Computed values

r2SCAN on HSE06 geometries predicts that P on C's site next to a vacancy of C in 4H-SiC (space group P63mc) (4H polytype, charge +2, spin 1/2, on the quasi-cubic site of C and the quasi-cubic site of C, about C1 symmetry) has a summed spin population Σρ(C) of 0.31 electrons, a summed spin population Σρ(P) of 0.01 electrons and a summed spin population Σρ(Si) of 0.69 electrons. r2SCAN on HSE06 geometries gives an O-vacancy complex in C (space group Fd-3m) (charge 0, spin 1, about C3v symmetry) a summed spin population Σρ(C) of 1.99 electrons and a summed spin population Σρ(O) of 0.01 electrons.